[PBEsol ΔSCF on r2SCAN+rVV10 geometries] pristine RuAl (110) facet, surface Al atom (bonded to 6 Ru and 3 Al, and to 2 C of the adsorbate; 0.3 Å below the adsorbate-free surface's top heavy atom) beside reacted thiophene (rearranged), adsorbate coverage of 1.00 per nm² (remark: its lab check passed, but had no case like this; other products may be lower): Al 2p3/2 relative binding energy (substrate line set to zero) = 0.33 eV
[r2SCAN ΔSCF on r2SCAN+rVV10 geometries] amorphous Al2O3 with 7.2 F atoms/nm², surface Al atom (bonded to F and 4 O, and to N of the adsorbate; 1.7 Å below the adsorbate-free surface's top heavy atom) beside intact adsorbed HNMe2, adsorbate coverage of 0.90 per nm² (remark: its lab check passed, but had no case like this; one small patch, and a learned potential made the glass; the surface is metastable, as it has a lower form): Al 2p3/2 relative binding energy (substrate line set to zero) = 0.41 eV, initial-state part of BE(Al 2p3/2) − BE(substrate Al 2p3/2) = 0.34 eV, final-state (screening) contribution to the Al 2p3/2 binding energy shift from the substrate line = 0.07 eV
[PBEsol ΔSCF on r2SCAN+rVV10 geometries] pristine AlN (10-10) facet, Al atom (in AlCl2; bonded to 2 Cl, and to 2 N and Al of the surface) of reacted AlCl3 (split into AlCl2 (on Al and N) and Cl (on Al)), adsorbate coverage of 1.08 per nm² (remark: not checked against measurements; other products may be lower): EB(Al 2p3/2) − EB(Al 2p3/2 of Al bonded to 3 Cl in gas-phase AlCl3) = -2.73 eV
[r2SCAN ΔSCF on r2SCAN+rVV10 geometries] pristine NiAl (110) facet, surface Al atom (bonded to 6 Ni and 4 Al, and to Cl of the adsorbate; level with the adsorbate-free surface's top heavy atom; one of 2 alike) beside reacted SiH3Cl (split into SiH3 (on Ni) and Cl (on Al and Ni)), adsorbate coverage of 1.08 per nm² (remark: its lab check passed, but had no case like this; other products may be lower): Al 2p3/2 relative binding energy (substrate line set to zero) = 0.32 eV, initial-state part of BE(Al 2p3/2) − BE(substrate Al 2p3/2) = 0.54 eV, final-state (screening) contribution to the Al 2p3/2 binding energy shift from the substrate line = -0.22 eV
[HSE06 ΔSCF on r2SCAN+rVV10 geometries] silicon (100) surface in the 2×1 reconstruction with one fluorine atom bonded to each dimer atom, Al atom (in CH3AlCl; bonded to C and Cl, and to 2 F of the surface) of reacted AlMe2Cl (split into CH3AlClF (with F from the slab, on F) and CH3 (on Si)), adsorbate coverage of 0.85 per nm² (remark: not checked against measurements; other products may be lower): Al 2p3/2 CLS (reference: Al bonded to 2 C and Cl in AlMe2Cl gas) = 0.42 eV
[HSE06 ΔSCF on r2SCAN+rVV10 geometries] non-crystalline Si3N4 functionalized with NH2 at 4.3 groups/nm² and NH at 4.3 groups/nm², Al atom (bonded to 2 C and Cl, and to N of the surface) of intact adsorbed AlMe2Cl, adsorbate coverage of 0.86 per nm² (remark: not checked against measurements; one small patch, and a learned potential made the glass; the surface is metastable, as it has a lower form): Al 2p3/2 CLS (reference: Al bonded to 2 C and Cl in AlMe2Cl gas) = -3.48 eV
[PBEsol ΔSCF on r2SCAN+rVV10 geometries] OH-terminated α-cristobalite SiO2(101) bearing 4.9 single Si–OH groups per square nanometer, Al atom (bonded to 3 C, and to O of the surface) of intact adsorbed AlMe3, adsorbate coverage of 0.61 per nm² (remark: not checked against measurements): ΔBE(Al 2p3/2) vs. Al bonded to 3 C in AlMe3(g) = -1.37 eV